Calculated properties

reaction Ru(CH3C(O)CHC(CH2)O)(acac)(CO)2* → Ru(acac)(CO)2* + CH3C(O)CHC(CH2)O* on Ru(10-15), acac: acetylacetonate
functional: rev-vdW-DF2
remark: this method puts whole depositions too far uphill
surface reaction energy ΔE, each adsorbate in its own cell: -0.95 eV

reaction MoCp2Cl2* + BH2* → MoCp2Cl* + BH2Cl* on Mo(110)
functional: rev-vdW-DF2
remark: this method puts whole depositions too far uphill
surface reaction energy ΔE, each adsorbate in its own cell: -2.37 eV